Computed values

ordered Hf0.5Zr0.5SeTe (#6); rVV10; E_form -1.04 eV/atom
Sc-Ag-Pd-In compound ScAgPdIn (#216); MACE-MPA-0 (machine-learned potential); E_form -0.57 eV/atom
BaSe2S (#113); PBEsol+D3; E_form -1.09 eV/atom
Ir-Al compound IrAl3 (#13); LAK (remark: doubtful: it includes the strain energy of another functional's geometry); E_form -0.56 eV/atom
MgSb2 (Pna21); WC; E_form -0.06 eV/atom
NaMgLaAg (F-43m); r2SCAN meta-GGA; E_form 0.02 eV/atom
Ta2WCN2 (#6); MS-PBEl; E_form -0.51 eV/atom
MnW2Co3Pt3Ni3 (#2); MACE-MPA-0 (machine-learned potential); E_form -0.13 eV/atom
BaSrAlTaO6 (F-43m); DFT (PBEsol); E_form -3.14 eV/atom
molybdenum carbide (Mo4C3) (#139); MACE-MPA-0 (machine-learned potential); E_form 0.01 eV/atom
ordered Mg0.5Hg0.5SnAs2 (#82); PET-OMat-S (machine-learned potential); E_form -0.15 eV/atom
Ti3TaCN3 (#123); SevenNet-l3i5 (machine-learned potential); E_form -1.44 eV/atom